Simulation summary

r2SCAN+rVV10 predicts that the etch step (*O)2(*S)SiF + H2O(g) → (*O)2SiF(OH) + *SH (H2O breaking the Si-S back bond; S in place of one of the site's O neighbours) on hydroxylated (101) face of α-cristobalite (SiO2) bearing 4.9 Q³ silanols per nm² (cell area 1.63 nm²) (remark: charges from the smooth valence density) has a total Bader charge of the atoms that came from the gas (at the transition state) of -0.28 e and a total Bader charge of the atoms that came from the gas (with the products adsorbed) of -0.81 e.